Simulation summary

- bare GaAs(110), reaction Hf(NMe2)4 → Hf(NMe2)3* + NMe2* (dissociative adsorption), 1.35 nm² cell: r2SCAN+rVV10 length of the new Hf-As bond in the product 2.76 Å, length of the new N-Ga bond in the product 1.87 Å